Formula	Symmetry	System	Theory	Result
rhombohedral SrCaPtAl	R3m, #160	gold on the platinum site (Au<sub>Pt</sub>), 25% Au substitution	r²SCAN+SOC	N(E) within ~0.4 eV of E<sub>F</sub> 0.737 states/eV per atom
ZrIrNiAl	F-43m	(110) surface, 4.4 Å film	DFT-PBEsol	work function φ 3.85 eV
monoclinic Cu<sub>2</sub>GeS<sub>3</sub>	Cc, #9	-	DFT-HSE06	mean atomic volume 18.6 A^3/atom
trigonal HfZr<sub>4</sub>MoN<sub>6</sub>	P3m1, #156	tantalum on the zirconium site (Ta<sub>Zr</sub>) (site 1 of 4), substituted fraction x = 1/16	DFT-r2SCAN	N(E) within ~0.4 eV of E<sub>F</sub> 0.332 states/eV per atom